Calculated properties

Pca2_1 HfO2 (001) slab in vacuum (6 cation layers), polar axis c, 1×2 cell, with 2 × (OH⁻ added on the positive face and H⁺ added on the negative face), doped with 1 N for O and 1 F for O per 52 Å² cell, dopants in the outermost cation layer at the polarization's positive face
functional: LDA on r2SCAN+rVV10 geometries
remark: not checked against measurements; includes a lasting rearrangement of the host
solution energy (taking up HF and NH3 and giving off H2O): 0.266 eV per N

gaseous Hf(NHMe)(OMe)3, name: trimethoxo(methylamido)hafnium
functional: G0W0@ωB97X-D3(BJ)//ωB97X-D3(BJ)
remark: not checked against measurements
binding energy of occupied level 1 (counted from the highest, with levels of like energy grouped): 8.5 eV
binding energy of occupied level 2 (counted from the highest, with levels of like energy grouped): 10.0 eV
binding energy of occupied level 3 (counted from the highest, with levels of like energy grouped): 10.3 eV
binding energy of occupied level 4 (counted from the highest, with levels of like energy grouped): 10.5 eV
binding energy of occupied level 5 (counted from the highest, with levels of like energy grouped): 11.0 eV
binding energy of occupied level 6 (counted from the highest, with levels of like energy grouped): 11.7 eV

gas-phase reaction Rh(C2H4)(acac) + CH4 → RhH(C2H4)(acac)(CH3), acac: acetylacetonate
functional: ωB97X-D3(BJ)
reaction entropy at 298 K and 1 bar: -136.3 J/(mol K)
zero-point contribution to the reaction enthalpy: 2.9 kJ/mol

P-4m2 phase of GaAlAs2 with carbon substituted for 6.25% of its gallium atoms (6.8×10²⁰ dopants per cm³), ordered alloy, periodically repeated neutral dopants, lattice constants fixed at the undoped r2SCAN values, no SOC
functional: r2SCAN
remark: not checked against measurements; one dopant per cell can't show mixed charge states
number of free carriers per dopant in the host's bands: 0.00

am-Ga2O3, Ga atom (with a share of the trapped electrons; neighbours O at 1.90, 1.93 and 1.97 Å; nearest metal Ga at 2.50 Å; 1.87 Å from the defect) at an O vacancy holding one H (charge -1; as H on metal; the missing O was bonded to 3 Ga; nearest metals Ga at 1.7 Å, Ga at 1.9 Å, Ga at 2.1 Å, Ga at 3.1 Å and Ga at 3.3 Å)
functional: HSE06 ΔSCF on r2SCAN geometries
remark: not checked against measurements; a learned potential made the glass; metals trap two of the electrons; includes a lasting rearrangement of the glass; without the cell's charged background, about 0.2 eV higher per unit of positive charge
core-level Ga 2p binding-energy shift (relative to its element's mean in the defect-free film): -0.27 eV

reaction Mo(CH2CHCH2)Cp(CO)2* → Mo(CH2CCH2)Cp(CO)2* + H* on Mo(321) precovered with 10.8 H per nm², in-plane cell area 1.67 nm²
functional: harmonic transition-state theory on RPBE//rev-vdW-DF2
remark: an adsorbate's ring lies on the surface, and has nearly left its metal; the barrier may be too low, as DFT didn't follow the whole path; may be too fast, as any rise to the separated fragments isn't counted; the reactant is unbound in this method, so this means little
log10 of the forward rate constant in s⁻¹ (200 °C): 13.0
log10 of the forward rate constant in s⁻¹ (300 °C): 13.1
log10 of the forward rate constant in s⁻¹ (400 °C): 13.1

lone zinc adatom on monolayer WSe2
functional: transition-state theory on PBEsol with r2SCAN+rVV10's prefactor
remark: the same calculation in r2SCAN+rVV10 missed its lab check on barriers; only a scale, as the barrier is under 3 kT
rate per path of hopping in the easiest direction (25 °C): 1.3e+11 s⁻¹
rate per path of hopping in the easiest direction (100 °C): 1.7e+11 s⁻¹
rate per path of hopping in the easiest direction (250 °C): 2.5e+11 s⁻¹
rate per path of hopping in the easiest direction (400 °C): 3e+11 s⁻¹

antipolar ZrO2 (orthorhombic, Pbca, No. 61) with site occupancies of 6.25% Y (cation) and 3.12% H (anion), fully relaxed Zr30Y2O62H2 supercell, one special quasi-random structure
functional: LDA
remark: not checked against measurements
shortest edge of the pseudocubic cell: 4.999 Å
middle edge of the pseudocubic cell: 5.050 Å
longest edge of the pseudocubic cell: 5.218 Å

α-Ga2O3 (R-3c) doped with Sn on 1.56% of the Ga sites (6.5×10²⁰ cm⁻³), periodic dopants in charge state q = 0, undoped lattice parameters from r2SCAN, w/o SOC
functional: r2SCAN
remark: not checked against measurements
dopant scattering potential for electrons (rms matrix element times cell volume, between states 0.59 Å⁻¹ apart and 1.04 eV from the band edge): 100 eV Å³

regular As-As bond with added NH near the interface of Al2O3 on As-terminated GaAs(001), 1.0 Å below the upper Al2O3/As-terminated GaAs(001) interface (interface 1), in the GaAs
functional: r2SCAN
remark: one site in one model; a lower structure may be missing; the passivant doesn't stay bonded at the defect; includes a wider rearrangement of the stack; not checked against measurements
passivation reaction energy (negative if exothermic) exchanging atoms with N2 molecules and H2 molecules (Fermi level at mid-gap of GaAs): -1.13 eV
passivation reaction energy (negative if exothermic) from NH3, releasing H2 (Fermi level at mid-gap of GaAs): -0.14 eV

wurtzite AlN [P63mc], C on N's site next to Ga on Al's site, charge 0, spin 1/2, about C1 symmetry, nucleus: N with 4 Al at 1.89 to 1.92 Å, 3.01 Å from the atom with the most spin
functional: r2SCAN on HSE06 geometries
remark: in a test radical the isotropic part was over 25% off the all-electron value
isotropic ¹⁴N hyperfine coupling a: 8.21 MHz
axial ¹⁴N hyperfine coupling b (A∥ = a + 2b): 3.41 MHz

cubic nickel [Fm-3m], [010] step on the (100) surface, non-reconstructed (401) vicinal slab, 1 ML step height, 6.9 Å terrace width
functional: RPBE on rescaled PBEsol geometries
remark: the same calculation in r2SCAN+rVV10 missed its lab check
step formation energy per period: 314 meV
step formation energy per length: 88.4 meV/Å

amorphous InZnO_x (In/Zn = 2/1), O atom (bonded to 4 In at 2.07 to 2.33 Å), defect-free, melt-quenched sample 6
functional: r2SCAN with semicore states
remark: such values missed their lab check; a learned potential made the glass
quadrupole coupling C_Q of ¹⁷O: -2.63 MHz

loss of one O atom from adsorbed CCHCHCHO to the Pt(111) surface, leaving CHCHCHC* and O*
functional: RPBE//rev-vdW-DF2
remark: not checked against measurements
reaction energy (each species adsorbed separately): 0.51 eV

H out-diffusion at the Si-terminated hexagonal MoSi2(10-11) surface, 7 H per cell (9.8 nm⁻²), the most weakly bound one diffusing out from its most stable site within 2.15 Å depth to the most stable surface site while the others stay on the surface, no tunneling
functional: r2SCAN+rVV10 + harmonic transition-state theory on rescaled rev-vdW-DF2 geometries and vibrations
remark: not checked against measurements
log10 of the rate constant in s⁻¹ (200 °C): 11.8
log10 of the rate constant in s⁻¹ (300 °C): 12.1
log10 of the rate constant in s⁻¹ (400 °C): 12.3

gaseous Zr(vinyl)(NMe2)3, name: tris(dimethylamido)(vinyl)zirconium
functional: ωB97M-V//ωB97X-D3(BJ)
N 2p share of the orbital emptied by vertical ionization: 66 %
H 1s share of the orbital emptied by vertical ionization: 18 %
C 2p share of the orbital emptied by vertical ionization: 7 %
Zr 4d share of the orbital emptied by vertical ionization: 6 %
root-mean-square radius of the orbital emptied by vertical ionization: 1.8 Å

CCH2CHCCCHCHC adsorbed on Ir(100)
functional: rev-vdW-DF2
net Bader charge on the adsorbate: -0.88 e
work function change on adsorption (one adsorbate per 1.19 nm²): -1.10 eV
highest harmonic wavenumber of the adsorbate: 3053 cm-1

Ni/Si-terminated NiSi(010) with one Ni atom 3.3 Å below the surface replaced by Sc, c > a > b cell setting
functional: r2SCAN+rVV10 on rescaled rev-vdW-DF2 geometries
remark: the same calculation in rev-vdW-DF2 missed its lab check on pure metals; metastable, as a structure with a displaced host atom lies over 1 eV lower
substitution energy (Sc taken from solid Sc, Ni returned to ferromagnetic solid Ni): 1.98 eV
segregation energy (from the like site 5.0 Å deep, negative if this site is favored): -0.23 eV

hydroxylated α-Al2O3(0001), with 15.3 bridging OH per nm², reaction O-H* + Ga(NMe2)3 → O-Ga(NMe2)2* + HNMe2 (first ligand exchange), in-plane supercell area of 1.37 nm²
functional: r2SCAN+rVV10
remark: other bonds change too
zero-point correction to the reaction energy (from the separated reactants to the separated products): 0.00 eV

dissociation of SiClF* into SiCl* and F* on the Si-terminated HfSi(210) surface (lattice parameters b < c < a)
functional: rev-vdW-DF2
remark: this method missed its lab check
activation barrier from the adsorbed reactant: 0.39 eV

IrCl3 + H2O → IrH(OH)Cl3 (gas phase, oxidative addition)
functional: transition-state theory with Eckart tunneling on r2SCAN-D4//ωB97X-D3(BJ)
remark: the same calculation in ωB97M-V missed its lab check on rates; may be far slower at low pressure; the pair may be trapped as a complex; strong spin-orbit coupling is left out
log10 of the rate constant in cm³ molecule⁻¹ s⁻¹ (100 °C, high-pressure limit): -16.4
log10 of the rate constant in cm³ molecule⁻¹ s⁻¹ (200 °C, high-pressure limit): -15.8
log10 of the rate constant in cm³ molecule⁻¹ s⁻¹ (300 °C, high-pressure limit): -15.3
log10 of the rate constant in cm³ molecule⁻¹ s⁻¹ (400 °C, high-pressure limit): -15.0

gas-phase ion-pair formation e⁻ + BMe2(SiMe3) → BMe(SiMe3)⁺ + CH3⁻ + e⁻
functional: PBE0-D3(BJ)//ωB97X-D3(BJ)
remark: not checked against measurements
thermochemical threshold energy at 0 K: 10.22 eV

gaseous Ta(NtBu)Cl, name: (tert-butylimido)chlorotantalum
functional: binary-encounter-Bethe (BEB) theory on G0W0 levels//ωB97X-D3(BJ)
remark: not checked against measurements; spin-contaminated
peak total electron-impact ionization cross section: 23.2 Å²
electron energy at the peak of the ionization cross section: 68 eV

a single Ir adatom on Mg(0001)
functional: RPBE
remark: the same calculation in r2SCAN+rVV10 missed its lab check on metal adatoms; the adatom is metastable, as it's lower once it enters or rearranges the surface
adsorption energy from the free atom (negative if bound): -4.896 eV